ordered Hf₀.₅Ti₀.₅GeSi (No. 22), (110) face, 6.5 Å slab by DFT-PBEsol (remark: doubtful: it includes the strain energy of another functional's geometry) → specific surface energy 1.77 J/m2
Rb₂CaHfSe₄ (No. 12), (010) face, 4.0 Å slab by DFT-PBEsol → mean nearest-neighbor separation 2.806 Å, separation of the film's two opposite outermost atomic planes 3.130 Å, closest atom–atom distance 2.516 Å
zinc-blende Si₀.₅Ge₀.₅, (110) face, 5.9-Å-thick slab passivated with hydrogen by DFT-HSE06 → IP 5.13 eV
Ta3Nb4VC2N6 (Cm) by DFT-r2SCAN → average distance from N to its 6 nearest neighbors 2.221 Å, average distance from C to its 6 nearest neighbors 2.212 Å
ordered LiAl₀.₅Ga₀.₅Te₂ (No. 82) by GW (G0W0@PBE) → computed band gap 2.68 eV
InGaO₃ (No. 148), (0001) face, 14.0 Å slab by DFT (LDA) → specific surface energy 1.40 J/m2
NbTi₃C₄ (No. 47), Si_C defect (site 3 of 3), 1 out of 16 by DFT-r2SCAN → density of states within about 0.4 eV of the Fermi energy 0.259 states/eV per atom
1T-PtSSe by PET-OMat-S (machine-learned potential) (remark: doubtful: it includes the strain energy of another functional's geometry) → E_form -0.34 eV atom⁻¹
ZrSiO4 (F-43m), (110) surface, 5.8 Å film by DFT-r2SCAN → IP 5.53 eV
Ni₃Cu₂Al₅ (No. 123), (110) face, 6.2 Å slab by PET-OMat-S (machine-learned potential) → specific surface energy 1.32 J/m2
Ga₄AlN₃P₂ (No. 8) by DFT-r2SCAN → density of states within about 0.4 eV of the Fermi energy 0.036 states/eV per atom
Y₃Sc₂GaN₆ (No. 156), Sc_Y⁰ defect (site 3 of 3), 36-atom cell, μ_i = μ_i(pure element) by DFT-PBEsol → E_f -0.41 eV
ordered Sn₀.₅Ge₀.₅ (No. 69), (100) face, 11.0 Å slab by DFT (LDA) → work function 4.37 eV
zinc-blende gallium phosphide (No. 216), (110) face, 7.7 Å slab by RPBE → EA 3.91 eV; vs observed: electron affinity = 3.45 eV (single crystal, (110) face, cleaved surface, approximate preliminary value, photoemission)
YBi₃Cl₁₂ (No. 229) by DFT-r2SCAN → E_form -1.41 eV atom⁻¹
fcc lanthanum, (001) face, 5.1 Å slab by DFT-PBEsol → density of states within about 0.2 eV of the Fermi energy 2.556 states/eV per atom